Calculated properties

Calculations on splitting of Si(CH3)(OH)2–OSiH3 (a cluster mimicking low-k organosilica) at the Si–O bond by F⁻ in water (no further explicit waters, etchant at 1 mol/L, associative path) with r2SCAN-D4/SMD//B3LYP-D4 (remark: this method missed its lab check; the change with temperature is unreliable; with so few waters the barrier may be far off) yield a log10 of the Eyring rate per bond in s⁻¹ (80 °C, 1 mol/L of etchant) of 7.5.
Calculations on acidic Hf–N hydrolysis of HfF3-NH2 (oxidized Hf nitride surface cluster) with H3O⁺(aq) (3 further explicit waters, etchant at 1 mol/L, hydrolysis) with r2SCAN-D4/SMD//B3LYP-D4 (remark: this method missed its lab check; the change with temperature is unreliable; the metal has fewer neighbors than in many solids, so may react far more easily than its film; the metal may hold too few waters; ωB97M-V's barriers on metals are below measured ones) yield a log10 of the Eyring rate per bond in s⁻¹ (80 °C, 1 mol/L of etchant) of 6.2 and a log10 of the Eyring rate per bond in s⁻¹ (160 °C, 1 mol/L of etchant) of 7.5.
Calculations on the Si(OH)F2-OSi(OH)3 + 2 HF reaction (aqueous, Si-O cleavage, SiO2 cluster model) (3 further explicit waters, etchant at 1 mol/L, its parts already together, associative path) with LC-ωPBE-D3(BJ)/SMD//B3LYP-D4 (remark: this method missed its lab check; the change with temperature is unreliable) yield a log10 of the Eyring rate per bond in s⁻¹ (80 °C, 1 mol/L of preassociated etchant) of 5.6.
With LC-ωPBE-D3(BJ)/SMD//B3LYP-D4, we obtain for the aqueous oxidation of the Si-Ge bond of Si(GeH3)3-GeH3 (a cluster model of SiGe) by ClO⁻ (3 further explicit waters, etchant at 1 mol/L, one-step oxidation) (remark: this method missed its lab check; the change with temperature is unreliable; only the oxidant's O transfer was searched, and its Cl transfer may be much faster; ωB97M-V's barriers for Ge and SiGe are far above those from measured etch rates) a log10 of the Eyring rate per bond in s⁻¹ (80 °C, 1 mol/L of etchant) of -3.8.
With PBE0-D3(BJ)/SMD//B3LYP-D4, we obtain for the aqueous etching reaction in which HF acts with H3PO4 to split the Si–N bond of Si(OH)F2-NHSiH3 (a model cluster for Si3N4) (3 further explicit waters, etchant at 1 mol/L, its parts already together, associative path) (remark: this method missed its lab check; the change with temperature is unreliable; ωB97M-V's Si-N barriers are far below those from measured etch rates) a log10 of the Eyring rate per bond in s⁻¹ (80 °C, 1 mol/L of preassociated etchant) of 5.7 and a log10 of the Eyring rate per bond in s⁻¹ (160 °C, 1 mol/L of preassociated etchant) of 5.2.
With LC-ωPBE-D3(BJ)/SMD//B3LYP-D4, we obtain for the aqueous cleavage of the Si-O bond of Si(CH3)(OH)2-OSiH3 (a cluster model of a low-k organosilicate) by acetic acid (3 further explicit waters, etchant at 1 mol/L, associative path) (remark: this method missed its lab check; the change with temperature is unreliable) a log10 of the Eyring rate per bond in s⁻¹ (80 °C, 1 mol/L of etchant) of -1.4.
Calculations on the aqueous cleavage of the Si-N bond of Si(NHSiH3)2(NH2)-NHSiH3 (a cluster model of silicon nitride) by OH⁻ with N(CH3)4⁺ (3 further explicit waters, etchant at 1 mol/L, its parts already together, associative path) with r2SCAN-D4/SMD//B3LYP-D4 (remark: this method missed its lab check; the change with temperature is unreliable; ωB97M-V's Si-N barriers are far below those from measured etch rates) yield a log10 of the Eyring rate per bond in s⁻¹ (80 °C, 1 mol/L of preassociated etchant) of 4.4.
With DLPNO-CCSD(T)/CBS//B3LYP-D4 plus ωB97M-V/SMD solvation, we obtain for water-induced Si–O bond rupture in a low-κ organosilicate modeled as a Si(CH3)3-OH cluster in aqueous solution (3 further explicit waters, in pure water, direct path with no adduct) (remark: this method missed its lab check; the change with temperature is unreliable) a log10 of the Eyring rate per bond in s⁻¹ (80 °C, in pure water) of -13.8 and a log10 of the Eyring rate per bond in s⁻¹ (160 °C, in pure water) of -10.5.
With LC-ωPBE-D3(BJ)/SMD//B3LYP-D4, we obtain for the aqueous etching reaction in which HF acts with H3PO4 to split the Si–N bond of SiH(OH)2-NHSiH3 (a model cluster for Si3N4) (3 further explicit waters, etchant at 1 mol/L, its parts already together, associative path) (remark: this method missed its lab check; the change with temperature is unreliable; ωB97M-V's Si-N barriers are far below those from measured etch rates) a log10 of the Eyring rate per bond in s⁻¹ (80 °C, 1 mol/L of preassociated etchant) of 5.5 and a log10 of the Eyring rate per bond in s⁻¹ (160 °C, 1 mol/L of preassociated etchant) of 4.9.
With PBE0-D3(BJ)/SMD//B3LYP-D4, we obtain for the aqueous oxidation of the Si-H bond of Si(SiH3)F2-H (a cluster model of silicon) by H2O2 with NH3 (3 further explicit waters, etchant at 1 mol/L, its parts already together, multistep oxidation) (remark: this method missed its lab check; the change with temperature is unreliable) a log10 of the Eyring rate per bond in s⁻¹ (80 °C, 1 mol/L of preassociated etchant) of 5.2.
Calculations on the silicon nitride wet-etch step in which aqueous H3O⁺ breaks the Si-N bond of the model cluster Si(OH)3-NHSiH3 by acid hydrolysis (6 further explicit waters, etchant at 1 mol/L, associative path) with ωB97M-V/C-PCM//B3LYP-D4 (remark: this method missed its lab check; the change with temperature is unreliable; ωB97M-V's Si-N barriers are far below those from measured etch rates) yield a log10 of the Eyring rate per bond in s⁻¹ (80 °C, 1 mol/L of etchant) of 6.2 and a log10 of the Eyring rate per bond in s⁻¹ (160 °C, 1 mol/L of etchant) of 5.5.
Calculations on the reaction of the HF2⁻ anion with Ge(SiH3)3–OH (model compound for SiGe) that cleaves the Ge–O linkage in water (3 further explicit waters, etchant at 1 mol/L, associative path) with ωB97M-V/C-PCM//B3LYP-D4 (remark: this method missed its lab check; the change with temperature is unreliable) yield a log10 of the Eyring rate per bond in s⁻¹ (80 °C, 1 mol/L of etchant) of 3.6.
Calculations on H2O attack and B-N bond breaking in B(NH2)(OH)-NHB(NH2)2 (cluster representing boron nitride), in water (3 further explicit waters, in pure water, associative path) with DLPNO-CCSD(T)/CBS//B3LYP-D4 plus ωB97M-V/SMD solvation (remark: this method missed its lab check; the change with temperature is unreliable) yield a log10 of the Eyring rate per bond in s⁻¹ (80 °C, in pure water) of -2.7 and a log10 of the Eyring rate per bond in s⁻¹ (160 °C, in pure water) of -1.6.
With LC-ωPBE-D3(BJ)/SMD//B3LYP-D4, we obtain for H3O⁺-assisted hydrolysis of Sn(OH)3–OSn(OH)3 (a cluster mimicking SnO2) at the Sn–O bond in water (3 further explicit waters, etchant at 1 mol/L, hydrolysis) (remark: this method missed its lab check; the change with temperature is unreliable; the metal has fewer neighbors than in many solids, so may react far more easily than its film; the metal may hold too few waters; ωB97M-V's barriers on metals are below measured ones; forms with a further bridge, which can be much lower, were left out) a log10 of the Eyring rate per bond in s⁻¹ (80 °C, 1 mol/L of etchant) of 5.7 and a log10 of the Eyring rate per bond in s⁻¹ (160 °C, 1 mol/L of etchant) of 6.8.
With LC-ωPBE-D3(BJ)/SMD//B3LYP-D4, we obtain for Si–Si bond oxidation by H2O2 in the presence of HCl in water (SiH(OH)2-SiH3 cluster model of Si) (3 further explicit waters, etchant at 1 mol/L, its parts already together, multistep oxidation) (remark: this method missed its lab check; the change with temperature is unreliable) a log10 of the Eyring rate per bond in s⁻¹ (80 °C, 1 mol/L of preassociated etchant) of -5.2.
With PBE0-D3(BJ)/SMD//B3LYP-D4, we obtain for the aqueous oxidation of the Si-Si bond of SiF3-SiH(SiH3)2 (a cluster model of silicon) by HO2⁻ (3 further explicit waters, etchant at 1 mol/L, multistep oxidation) (remark: this method missed its lab check; the change with temperature is unreliable; another path, with a much lower barrier, may be taken instead) a log10 of the Eyring rate per bond in s⁻¹ (80 °C, 1 mol/L of etchant) of 7.6.
Calculations on the aqueous HO2⁻ etch step that breaks the Ta-O bond of the Ta2O5 model cluster TaO(OH)2-OTaO(OH)2 but not the etchant's O-O bond (3 further explicit waters, etchant at 1 mol/L, a path on which the metal first binds the new group) with LC-ωPBE-D3(BJ)/SMD//B3LYP-D4 (remark: this method missed its lab check; the change with temperature is unreliable; the metal has fewer neighbors than in many solids, so may react far more easily than its film; the metal may hold too few waters; ωB97M-V's barriers on metals are below measured ones; forms with a further bridge, which can be much lower, were left out) yield a log10 of the Eyring rate per bond in s⁻¹ (80 °C, 1 mol/L of etchant) of 2.9.
With PBE0-D3(BJ)/SMD//B3LYP-D4, we obtain for the aqueous cleavage of the Ti-N bond of Ti(OOH)(OH)2-NHTi(OH)3 (a cluster model of titanium nitride in peroxide) by HCl (3 further explicit waters, etchant at 1 mol/L, its parts already together, a path on which the metal first binds the new group) (remark: this method missed its lab check; the change with temperature is unreliable; rough, as its top isn't a saddle; the metal has fewer neighbors than in many solids, so may react far more easily than its film; the metal may hold too few waters; ωB97M-V's barriers on metals are below measured ones; forms with a further bridge, which can be much lower, were left out) a log10 of the Eyring rate per bond in s⁻¹ (80 °C, 1 mol/L of preassociated etchant) of 3.8.
With LC-ωPBE-D3(BJ)/SMD//B3LYP-D4, we obtain for the reaction in which aqueous F⁻ cleaves the Ge-H bond of GeF3-H (3 further explicit waters, etchant at 1 mol/L, associative path) (remark: this method missed its lab check; ωB97M-V's barriers for Ge and SiGe are far above those from measured etch rates) a log10 of the Eyring rate per bond in s⁻¹ (25 °C, 1 mol/L of etchant) of -4.1.
With LC-ωPBE-D3(BJ)/SMD//B3LYP-D4, we obtain for the aqueous cleavage of the Si-O bond of Si(OH)3-OC2H5 (a cluster model of deposited SiO2) by H3PO4 (3 further explicit waters, etchant at 1 mol/L, associative path) (remark: this method missed its lab check; the change with temperature is unreliable) a log10 of the Eyring rate per bond in s⁻¹ (80 °C, 1 mol/L of etchant) of 2.2 and a log10 of the Eyring rate per bond in s⁻¹ (160 °C, 1 mol/L of etchant) of 2.0.
Calculations on the reaction of the HF2⁻ anion with SiH2(OH)–SnH3 (model compound for SiGeSn) that cleaves the Si–Sn linkage in water (3 further explicit waters, etchant at 1 mol/L, associative path) with DLPNO-CCSD(T)/CBS//B3LYP-D4 plus ωB97M-V/SMD solvation (remark: this method missed its lab check; the change with temperature is unreliable; rough, as its top isn't a saddle) yield a log10 of the Eyring rate per bond in s⁻¹ (80 °C, 1 mol/L of etchant) of 4.6.
With LC-ωPBE-D3(BJ)/SMD//B3LYP-D4, we obtain for the aqueous cleavage of the Si-O bond of Si(OH)-O at a corner of the cage Si4O6, whose other corners bear H (a cluster model of SiO2) by water (helped by H3PO4) (3 further explicit waters, etchant at 1 mol/L, associative path) (remark: this method missed its lab check; the change with temperature is unreliable) a log10 of the Eyring rate per bond in s⁻¹ (80 °C, 1 mol/L of etchant) of 2.9 and a log10 of the Eyring rate per bond in s⁻¹ (160 °C, 1 mol/L of etchant) of 2.8.
With ωB97M-V/SMD//B3LYP-D4, we obtain for Ga-P bond oxidation in an aqueous medium with H2O2 as the oxidizing agent (GaP represented by a GaCl2(H2O)-PH2 cluster) (3 further explicit waters, etchant at 1 mol/L, multistep oxidation) (remark: this method missed its lab check; the change with temperature is unreliable; B3LYP-D4 and ωB97M-V disagree, so the saddle may be misplaced; probably too high, as this functional overestimates saddles with a long O-O bond; the metal has fewer neighbors than in many solids, so may react far more easily than its film; the metal may hold too few waters; ωB97M-V's barriers on metals are below measured ones) a log10 of the Eyring rate per bond in s⁻¹ (80 °C, 1 mol/L of etchant) of -3.8.
Calculations on the aqueous cleavage of the Ge-O bond of GeH(GeH3)2-OH (a cluster model of germanium) by F⁻ (3 further explicit waters, etchant at 1 mol/L, associative path) with ωB97M-V/C-PCM//B3LYP-D4 (remark: this method missed its lab check; the change with temperature is unreliable) yield a log10 of the Eyring rate per bond in s⁻¹ (80 °C, 1 mol/L of etchant) of -0.8.
Calculations on the aqueous cleavage of the Ge-Ge bond of Ge(GeH3)(OH)2-GeH3 (a cluster model of germanium) by F⁻ (no further explicit waters, etchant at 1 mol/L, associative path) with ωB97M-V/C-PCM//B3LYP-D4 (remark: this method missed its lab check; the change with temperature is unreliable; with so few waters the barrier may be far off; ωB97M-V's barriers for Ge and SiGe are far above those from measured etch rates) yield a log10 of the Eyring rate per bond in s⁻¹ (80 °C, 1 mol/L of etchant) of 2.0.
With r2SCAN-D4/SMD//B3LYP-D4, we obtain for the aqueous cleavage of the Si-O bond of Si(NH2)3-OSiH3 (a cluster model of silicon oxynitride) by HO2⁻ (keeping its O-O bond) (3 further explicit waters, etchant at 1 mol/L, associative path) (remark: this method missed its lab check; the change with temperature is unreliable; probably overstates the barrier, as another protonated group would leave first) a log10 of the Eyring rate per bond in s⁻¹ (80 °C, 1 mol/L of etchant) of 2.7.
Calculations on Si–Si bond cleavage in the SiGe cluster model Si(OH)3-Si(SiH3)2GeH3 by HF2⁻ in aqueous solution (3 further explicit waters, etchant at 1 mol/L, associative path) with LC-ωPBE-D3(BJ)/SMD//B3LYP-D4 (remark: this method missed its lab check; the change with temperature is unreliable) yield a log10 of the Eyring rate per bond in s⁻¹ (80 °C, 1 mol/L of etchant) of 3.9.
With PBE0-D3(BJ)/SMD//B3LYP-D4, we obtain for the aqueous cleavage of the Cd-S bond of Cd(OH)(H2O)2-SH (a cluster model of CdS) by OH⁻ (3 further explicit waters, etchant at 1 mol/L, hydrolysis) (remark: this method missed its lab check; the change with temperature is unreliable; the metal has fewer neighbors than in many solids, so may react far more easily than its film; the metal may hold too few waters; ωB97M-V's barriers on metals are below measured ones) a log10 of the Eyring rate per bond in s⁻¹ (80 °C, 1 mol/L of etchant) of 3.8.
Calculations on the aqueous oxidation of the Si-As bond of SiH2(OH)-AsH2 (a cluster model of arsenic-doped silicon) by H2O2 with HCl (3 further explicit waters, etchant at 1 mol/L, its parts already together, multistep oxidation) with ωB97M-V/C-PCM//B3LYP-D4 (remark: this method missed its lab check; the change with temperature is unreliable) yield a log10 of the Eyring rate per bond in s⁻¹ (80 °C, 1 mol/L of preassociated etchant) of -0.9.
With r2SCAN-D4/SMD//B3LYP-D4, we obtain for the reaction of the OH⁻ anion with Si(GeH3)(OH)2–GeH3 (model compound for SiGe) that cleaves the Si–Ge linkage in water (6 further explicit waters, etchant at 1 mol/L, associative path) (remark: this method missed its lab check; the change with temperature is unreliable; ωB97M-V's barriers for Ge and SiGe are far above those from measured etch rates) a log10 of the Eyring rate per bond in s⁻¹ (80 °C, 1 mol/L of etchant) of 4.0.
With r2SCAN-D4/SMD//B3LYP-D4, we obtain for the combined attack of HF and H3O⁺ on a SiH2(OH)-GeH3 cluster representing SiGe with Si–Ge bond rupture in aqueous medium (3 further explicit waters, etchant at 1 mol/L, its parts already together, associative path) (remark: this method missed its lab check; the change with temperature is unreliable; ωB97M-V's barriers for Ge and SiGe are far above those from measured etch rates) a log10 of the Eyring rate per bond in s⁻¹ (80 °C, 1 mol/L of preassociated etchant) of -1.0.
With PBE0-D3(BJ)/SMD//B3LYP-D4, we obtain for the aqueous cleavage of the Al-N bond of AlCl2(H2O)-NHAl(OH)2(H2O) (a cluster model of AlN) by HCl (3 further explicit waters, etchant at 1 mol/L, its parts already together, a path on which the metal first binds the new group) (remark: this method missed its lab check; the change with temperature is unreliable; a structure keeps a stray imaginary mode; the metal has fewer neighbors than in many solids, so may react far more easily than its film; the metal may hold too few waters; ωB97M-V's barriers on metals are below measured ones; forms with a further bridge, which can be much lower, were left out) a log10 of the Eyring rate per bond in s⁻¹ (80 °C, 1 mol/L of preassociated etchant) of 0.8.